Calculated properties

Compound & Space group & Functional & Result \\
\hline
Al2 Rh3 Sr1 & P6/mmm & DFT-r2SCAN & CIE L* 82; redness (a*) -2; CIELAB b* 6; chroma C* 6 \\
Ca1 O5 Sn2 & Cmcm & DFT-r2SCAN & elastic modulus c11 200 GPa; elastic modulus c12 129 GPa; elastic modulus c13 92.8 GPa; elastic modulus c22 238 GPa; elastic modulus c23 94.6 GPa; elastic modulus c33 222 GPa \\
manganese(II) titanate & Pnma & r2SCAN+U & mean local plus induced spin moment per Mn atom 5 μB \\
WMoTe3Se & P-6m2 & r2SCAN+rVV10 & E above hull 51 meV/atom; atomisation energy per atom 4.39 eV/atom; mass per unit volume 8.44 g/cc; E_form (SOC) -0.266 eV/atom \\
Ni1 Sb2 Ti4 & I4/mcm & DFT-r2SCAN & absolute value of the nuclear quadrupole coupling constant of nickel 6.01 MHz; highest-frequency Ni NQR line 3.00 MHz; electric field gradient V_zz at Sb -3.81 ×10²¹ V/m²; antimony electric field gradient (EFG) asymmetry parameter 0.43; absolute value of the nuclear quadrupole coupling constant of antimony 50.0 MHz; highest-frequency Sb NQR line 14.5 MHz \\
Ag7 Pd5 Sr1 & Imm2 & DFT-r2SCAN & average Bader charge of Sr 1.46 e; average Bader charge of Pd -0.31 e; average Bader charge of Ag 0.01 e \\
Cu1 Sb1 Se1 & Pnma & DFT-r2SCAN & reflectivity for light of wavelength 450 nm 44 %; reflectivity for light of wavelength 550 nm 40 %; reflectivity for light of wavelength 633 nm 40 %; reflectivity for light of wavelength 650 nm 40 % \\
At1 K4 O5 & I4 & DFT-HSE06 & highest O on-site moment magnitude within atom-centered spheres 0.21 μB \\